Calculated properties

When an O atom (bonded to 2 In and 2 Zn at 1.93 to 2.37 Å) in a-InGaZnO4 (low density, 5.53 g/cc) (defect-free, quenched sample 5) is calculated with DFT-r2SCAN (remark: such values missed their lab check; a learned potential made the glass), the C_Q(¹⁷O) is 3.02 MHz and the ηQ is 0.80.

When an O atom (bonded to 3 Ga; 2.90 Å from the defect) at interstitial H (charge -1; as H on metal; nearest metals Ga at 1.6 Å, Ga at 1.9 Å, Ga at 2.6 Å, Zn at 2.7 Å and Zn at 3.2 Å) in amorphous Ga-Zn oxide (Ga:Zn = 2:1) is calculated with LAK on r2SCAN geometries (remark: such values missed their lab check; a learned potential made the glass; usually not the lowest form at this charge), the C_Q(¹⁷O) is 3.42 MHz.